Calculated properties

Task: estimate the ωB97M-V/SMD//B3LYP-D4 with no outer waters result for aqueous [Sn(H3SiO4)2(OH)2(H2O)2] (octahedral, singlet, ligand bound by 2 O, protonated at O ×6; ligand, in any protonation state: silicate).
Answer: lowest Sn–O_ligand Wiberg bond index 0.52, max WBI(Sn–O) to the ligand 0.53, lowest Sn–hydroxide bond order (Wiberg) 0.58, highest Wiberg bond index (WBI) between Sn and a hydroxide ligand 0.64, Sn–Ow Wiberg bond index (min) 0.29 and highest Wiberg bond index (WBI) between Sn and a coordinated water molecule 0.31